beta-silicon nitride, boron at the silicon position neighboring carbon at the silicon position (B(Si)–C(Si)), charge 0, spin 1/2, about C1 symmetry, nucleus: N with 3 Si at 1.74 to 1.75 Å, 2.76 Å from the atom with the most spin | HSE06 hybrid DFT | principal ¹⁴N hyperfine value (smallest in size) 2.61 MHz | principal ¹⁴N hyperfine value (middle in size) 2.62 MHz | principal ¹⁴N hyperfine value (largest in size) 14.4 MHz | core-polarization part of the isotropic ¹⁴N hyperfine coupling -3.72 MHz
bare tungsten(110), reaction Hf(NMe2)4 → Hf(NMe2)3* + NMe2* (Hf(NMe2)4 = tetrakis(dimethylamido)hafnium) at a full inhibitor layer of isopropanol (bound by iPrOH → C3H7O* + ½ H2; 4.0 per nm²), less one molecule per cell,, 1.48 nm² cell | r2SCAN+rVV10 (remark: the inhibitors move aside, over an unknown barrier) | Bader charge of the reacting W atom at the transition state 0.43 e | Bader charge of the reacting Hf atom at the transition state 2.44 e | Bader charge of the reacting N atom at the transition state -1.18 e
YAG (Y3Al5O12) (Ia-3d), interstitial Mg | DD-RSH-CAM (remark: a lower state may be missing; a further charge may be stable; this method missed its lab check) | highest stable charge 2 e | lowest stable charge 0.00 e
amorphous InGaZnO4 (a-InGaZnO4), O atom (of a hydroxyl; neighbours In at 2.12 Å (which has 6 O), In at 2.13 Å (6 O); H at 0.963 Å; 0.96 Å from the defect) at interstitial H (charge +1; as a hydroxyl; nearest metals In at 2.6 Å, In at 2.7 Å, Ga at 3.0 Å, Ga at 3.0 Å and Zn at 3.4 Å) | r2SCAN meta-GGA (remark: not checked against measurements; a learned potential made the glass; without the cell's charged background, about 0.2 eV higher per unit of positive charge; with the core hole its sign may differ) | initial-state O 1s binding-energy shift (relative to its element's mean in the defect-free film) -0.08 eV | initial-state O 1s binding-energy shift (relative to the same atom without the defect) 0.71 eV
polar o-phase (Pca21) Hf0.5Zr0.5O2 (100) film with 6 layers of metal ions and vacuum on both sides, polar axis c, Hf and Zr in alternate planes, at -3% biaxial strain, bare | HSE06 on r2SCAN+rVV10 geometries (remark: not checked against measurements; the k-mesh can miss a band edge) | ionisation energy (polarization's positive face) 8.42 eV | ionisation energy (polarization's negative face) 8.60 eV | electron affinity (polarization's positive face) 3.22 eV | electron affinity (polarization's negative face) 3.40 eV | calculated band gap (counting any surface states) 5.2 eV
amorphous multicomponent oxide with In, Ga and Zn cations in a mole ratio of 2:2:1, metal with a share of the trapped electrons at interstitial H (charge -1; with two electrons trapped on metals) | HSE06 on r2SCAN geometries (remark: such values missed their lab check; a learned potential made the glass; some sites may ionize in a larger cell; some sites aren't minima in HSE06; some sites include a lasting rearrangement of the glass; most sites are probably less stable than at charge +1) | size of the quadrupole coupling C_Q of ⁷¹Ga (highest of 10 sites where that is Ga) 34.9 MHz | scatter (1σ) of the size of the quadrupole coupling C_Q of ⁷¹Ga (over 10 sites where that is Ga) 6.4 MHz
SiBr2Cl/C54-TiSi2(131) (Si/Ti-terminated, axis convention a < b < c) | r2SCAN+rVV10//rev-vdW-DF2 (remark: the same calculation in rev-vdW-DF2 missed its lab check) | formation energy (against HCl(g), SiH4(g), HBr(g) and H2(g)) -4.71 eV
bare TiN(100), ordered monolayer of the phosphonic acid C6H7O3P (R-PO(OH)2 → RPO3* + H2, R = phenyl), 3.2 molecules per nm², 2 per cell | optB88-vdW on rev-vdW-DF2 geometries (remark: not checked against measurements) | reaction energy per molecule (from the uncoated surface and the gas, negative if favourable) -3.71 eV